Task: estimate the HSE06 result for La2BiCuSe5 in Cmc21, #36.
Answer: computed E_g 1.16 eV

Q: What does r2SCAN+rVV10 give for Co3PtTe8 in C2/m?
A: The maximum ρλ over the transport axes is 34.5 ×10⁻¹⁶ Ω m².